Computed values

DFT-PBE predicts that silver plumbite (C2/c) (uniaxial strain ∥ [100]: -2%) has a longest Pb–X distance (X = first-shell neighbor) of 2.487 angstrom and an average Poisson strain of 0.778 %.
DFT-PBEsol predicts that WAsO5 (Pnma) has a D_calc of 5.266 g/cm3, a mean nearest-neighbor separation of 1.754 angstrom, an a of 11.40 angstrom, a lattice parameter b of 5.567 angstrom, a unit cell dimension c of 6.735 angstrom and an As-site bond length averaged over the 4 nearest neighbours of 1.711 angstrom.
EAM (force field) predicts that NiCu4Al2 (R3m) (under biaxial strain of +2.25% in the (0001) plane) has an E_strain of 5.213 meV/atom and a ⟨σ∥⟩ (tension positive) of 2.727 GPa.
DFT-PBE gives WZrN2 (Pmma) (on the lattice of WMoN2) a N(E) within ~0.2 eV of EF of 0.256 states/eV per atom.